First-principles data

H_i defect in amorphous In-Ga-Zn oxide, cation ratio In:Ga:Zn = 5:1:3, 168-atom sample no. 6 | r2SCAN + transition-state theory (remark: a learned potential made the glass; not checked against measurements) | proton/deuteron diffusivity ratio (100 °C) 1.2
interstitial H in amorphous In-Ge oxide (In:Ge = 5:1), 155-atom sample no. 1 | r2SCAN + transition-state theory (remark: a learned potential made the glass; not checked against measurements) | proton/deuteron diffusivity ratio (100 °C) 1.7 | proton/deuteron diffusivity ratio (200 °C) 1.4 | proton/deuteron diffusivity ratio (300 °C) 1.3 | proton/deuteron diffusivity ratio (400 °C) 1.2